Within transition-state theory on r2SCAN+rVV10, butylsilane adsorbed on amorphous HfO2 surface bearing 6.7 OH groups per nm² (1.19 nm² surface unit cell) (remark: not checked against measurements; one patch of a glass that a learned potential made) is found to have a Arrhenius activation energy of molecular desorption (250 °C) of 0.74 eV, a log10 of the prefactor of molecular desorption in s⁻¹ (250 °C) of 17.3, a log10 of the rate constant of molecular desorption in s⁻¹ (150 °C) of 8.4, a log10 of the rate constant of molecular desorption in s⁻¹ (250 °C) of 10.1, a log10 of the rate constant of molecular desorption in s⁻¹ (350 °C) of 11.3 and a log10 of the rate constant of molecular desorption in s⁻¹ (450 °C) of 12.1. Within optB88-vdW//r2SCAN+rVV10, the reaction N-H* + Hf(OtBu)4 → N-Hf(OtBu)3* + tBuOH (Hf(OtBu)4 = tetrakis(tert-butoxo)hafnium) on a-Si2N2O with NH2, OH and NH surface densities of 1.7, 3.4 and 3.4 nm⁻² (1.18 nm² surface unit cell) (remark: r2SCAN+rVV10 missed its lab check on barriers; a lower, reacted state exists; crowded by its periodic images; its edge-sharing tetrahedra may be unusually reactive; one patch of a glass that a learned potential made; the slab has a lower form) is found to have an activation barrier (from the adsorbed state) of 0.66 eV. Within transition-state theory on optB88-vdW//r2SCAN+rVV10, the reaction C3H7O* + H2 → iPrOH + H* at a full inhibitor layer of isopropanol (bound by iPrOH → C3H7O* + ½ H2; 4.0 per nm²) on clean W(110) surface (supercell area 1.48 nm², p_gas = 10 Pa) (remark: r2SCAN+rVV10 missed its lab check on layers' densities and losses) is found to have a Arrhenius activation energy of desorption of the gaseous product (250 °C) of 0.47 eV and a log10 of the rate constant of desorption of the gaseous product in s⁻¹ (250 °C) of 13.0. Within r2SCAN+rVV10, the reaction Ru(PhEt)* + H2 → RuH(PhEt·H)* on AlN(0001), with NH2 on three in four of the top Al atoms and NH3 on the rest, carrying the product of Ru(PhEt)(Et-chd) → Ru(PhEt)* + Et-chd (1.00 nm² surface unit cell) (remark: a structure isn't fully relaxed; the polar slab has an unscreened field; the precursor's own reaction is doubtful) is found to have a Bader charge of the reacting Ru atom at the transition state of 0.45 e and a Bader charge of the reacting C atom at the transition state of -0.03 e. Within transition-state theory on rev-vdW-DF2//r2SCAN+rVV10, tetrakis(dimethylamido)hafnium adsorbed on a full inhibitor layer of aniline (bound by aniline → C6H6N* + ½ H2; 3.9 per nm²) on clean Cu(100) surface (supercell area 1.01 nm², p_gas = 10 Pa) (remark: not checked against measurements; with estimated vibrations) is found to have a log10 of the equilibrium fractional coverage by the intact molecule, ignoring reactions (250 °C) of -9.6. Within optB88-vdW//r2SCAN+rVV10, the reaction Hf(NMe2)4 → C8H23HfN4* + H* (by C-H scission, on the surface's metal atoms; Hf(NMe2)4 = tetrakis(dimethylamido)hafnium) on bare β-Mo2N(001) (1.44 nm² cell) (remark: r2SCAN+rVV10 missed its lab check on barriers; its electronic state is in doubt; r2SCAN+rVV10's magnetism here may be an artefact; the slab has a lower form) is found to have an activation barrier (from the adsorbed state) of 0.63 eV and a transition-state energy (relative to the separated reactants) of -3.00 eV. Within transition-state theory on ωB97M-V//r2SCAN+rVV10, tetrakis(dimethylamido)hafnium adsorbed on H-passivated Ge(100)-2×1 with each dimer atom bonded to one H (supercell area 1.28 nm², p_gas = 10 Pa) (remark: not checked against measurements) is found to have a log10 of the equilibrium fractional coverage by the intact molecule, ignoring reactions (250 °C) of -8.1. The reaction Mo(CO)2(NO)* + H2 → Mo(CO)(NO)(H2)* + CO on β-Si3N4(0001) with 6.0 OH and 6.0 NH per nm², carrying the product of O-H* + Mo(MeCp)(CO)2(NO) → O-Mo(CO)2(NO)* + MeCpH (1.50 nm² surface unit cell) was studied in r2SCAN+rVV10 (remark: not checked against measurements; the precursor's own reaction is doubtful; the slab has a lower form), where its reaction energy (from the separated reactants to the adsorbed products) equals 1.09 eV, its reaction energy (from the separated reactants to the separated products) equals 1.27 eV and its desorption energy of the gaseous product equals 0.18 eV. Within transition-state theory on r2SCAN+rVV10, the reaction Mo(C6H6)2 → C12H11Mo* + H* (by C-H scission, on the surface's metal atoms) on bare TaN(100), cubic phase, distorted (supercell area 1.54 nm², p_gas = 10 Pa) (remark: this method missed its lab check on sticking probabilities; a lower, reacted state exists; a structure isn't fully relaxed; the ideal slab's distortion is peculiar to this cell; the saddle may be that of another motion; with estimated vibrations) is found to have a log10 of the net rate per site in s⁻¹, ignoring competing reactions (150 °C) of -9.7, a log10 of the net rate per site in s⁻¹, ignoring competing reactions (250 °C) of -7.2, a log10 of the net rate per site in s⁻¹, ignoring competing reactions (350 °C) of -6.2 and a log10 of the net rate per site in s⁻¹, ignoring competing reactions (450 °C) of -5.4. Within rev-vdW-DF2//r2SCAN+rVV10, the reaction RuCpEt(CO)2 → Ru(C5H5)Et(CO)* + CO* (RuCpEt(CO)2 = dicarbonyl(cyclopentadienyl)(ethyl)ruthenium) at a full inhibitor layer of bis(dimethylamino)dimethylsilane (bound by SiMe2(NMe2)2 → SiC4H12N* + C2H6N*; 1.1 per nm²) on pristine (100) surface of TiN (1.78 nm² surface unit cell) (remark: not checked against measurements; from a constrained structure, not a true saddle; its electronic state is in doubt) is found to have an activation barrier (from the adsorbed state) of 1.46 eV. Within transition-state theory on r2SCAN+rVV10, the reaction O-[C3H9Si]* + AlHMe2 → O-AlHMe* + [C3H9Si]Me (AlHMe2 = hydridodimethylaluminium) at a full inhibitor layer of (dimethylamino)trimethylsilane (bound by SiMe3(NMe2) + H* → SiC3H9* + C2H7N; 2.8 per nm²) on amorphous SiO2 with 4.1 OH per nm² (1.45 nm² cell, gas at 10 Pa) (remark: not checked against measurements; one patch of a glass that a learned potential made; the slab has a lower form; with estimated vibrations) is found to have a log10 of the net rate per site in s⁻¹, ignoring competing reactions (150 °C) of -9.1, a log10 of the net rate per site in s⁻¹, ignoring competing reactions (250 °C) of -7.7 and a log10 of the net rate per site in s⁻¹, ignoring competing reactions (350 °C) of -6.8. The reaction [C4H10O3P]H* + Hf(NEtMe)4 → [C4H10O3P]Hf(NEtMe)3* + HNEtMe (Hf(NEtMe)4 = tetrakis(ethylmethylamido)hafnium) at a full inhibitor layer of butylphosphonic acid (bound by BuPO3H2 → PC4H10O3* + ½ H2; 5.7 per nm²), less one molecule per cell, on clean Ru(0001) surface (supercell area 1.57 nm², p_gas = 10 Pa) was studied in transition-state theory on r2SCAN+rVV10 (remark: not checked against measurements; a chelated product may be lower; a product has no bond to the surface, and might desorb; the reference layer relaxed to a lower form; the separated products may be too high; with estimated vibrations), where its log10 of the prefactor of desorption of the gaseous product in s⁻¹ (250 °C) equals 20.3 and its log10 of the rate constant of desorption of the gaseous product in s⁻¹ (250 °C) equals 10.5.